Task: estimate the r2SCAN+rVV10 result for tetragonal (P42/nmc) HfO2 with Sm on 12.5% of the cation sites and compensating vacancies on 3.12% of the O sites (stress-free, one quasi-random Hf28Sm4O62 cell) (remark: the tetragonal cell is distorted, and is tetragonal only on average; nearer to cubic than to tetragonal).
Answer: mean Born effective charge of Sm 4.10 e, mean Born effective charge of Hf 5.21 e and mean Born effective charge of O -2.62 e